DFT results

hybrid DFT (HSE06) predicts that the C_N–V_N pair in sinoite (disilicon dinitride oxide) (charge -1, spin 1/2, about C1 symmetry, nucleus: N with 3 Si at 1.70 to 1.77 Å, 4.47 Å from the atom with the most spin) has an isotropic hyperfine parameter A_iso of ¹⁴N of 17.7 MHz, a ¹⁴N dipolar HFCC A_dip (A∥ = A_iso + 2A_dip) of 2.80 MHz, a ¹⁴N quadrupole coupling constant e²qQ/h of -2.12 MHz, an EFG asymmetry parameter η of 0.11, an integrated spin magnetization in the atom's Voronoi volume of 0.056 electrons and an integrated s spin density inside the atomic PAW sphere of 0.006 electrons.

r2SCAN on HSE06 geometries predicts that N on Ga's site in wurtzite GaN (P63mc) (charge -1, spin 1/2, about Cs symmetry, nucleus: N with 2 N at 1.46 Å, part of the defect and with the most spin) (remark: in a test radical the isotropic part was over 25% off the all-electron value) has an isotropic hyperfine parameter A_iso of ¹⁴N of 66.1 MHz and a ¹⁴N dipolar HFCC A_dip (A∥ = A_iso + 2A_dip) of 40.3 MHz.

PBEsol on HSE06 geometries gives N_Al in w-aluminum nitride (charge +3, spin 1/2, about Cs symmetry, nucleus: N with 3 Al at 1.88 to 1.91 Å, with the most spin) an isotropic hyperfine parameter A_iso of ¹⁴N of 17.4 MHz, a ¹⁴N dipolar HFCC A_dip (A∥ = A_iso + 2A_dip) of 32.8 MHz, a ¹⁴N quadrupole coupling constant e²qQ/h of 5.08 MHz and an integrated spin magnetization in the atom's Voronoi volume of 0.734 electrons.

DD-PBE0 on HSE06 geometries gives interstitial B in BN (F-43m) (charge +2, spin 1/2, about C3v symmetry, nucleus: N with 5 B at 1.48 to 1.71 Å, 1.48 Å from the atom with the most spin, mean of 3 alike) (remark: this charge is never the stable one) an isotropic hyperfine parameter A_iso of ¹⁴N of 6.38 MHz, a ¹⁴N dipolar HFCC A_dip (A∥ = A_iso + 2A_dip) of 2.48 MHz, a ¹⁴N quadrupole coupling constant e²qQ/h of -1.11 MHz and an integrated spin magnetization in the atom's Voronoi volume of 0.041 electrons.